Compound & Case & Functional & Remark & ⁷¹Ga quadrupolar coupling constant C_Q [MHz] & Asymmetry parameter of the nuclear quadrupole interaction \\
\hline
amorphous Ga-Zn oxide (Ga:Zn = 1:1) & Ga atom (bonded to 4 O; 3.48 Å from the defect) at an O vacancy (charge 0; the missing O was bonded to 2 Ga and 1 Zn; nearest metals Ga at 1.5 Å, Ga at 1.7 Å, Zn at 2.5 Å, Ga at 3.5 Å and Ga at 3.8 Å) & DFT-r2SCAN & such values missed their lab check; a learned potential made the glass & 11.6 & 0.54 \\